DFT results

DFT-PBEsol gives MnFe₂TcO₆ (#146) a PBEsol magnetocrystalline anisotropy field, calculated self-consistently of 7.00 T, a magnetic hardness parameter κ (self-consistent PBEsol) of 4.01, an upper bound on the maximum energy product (self-consistent PBEsol) of 10 kJ/m³ and a PBEsol-calculated μ_0M_s of 0.22 T.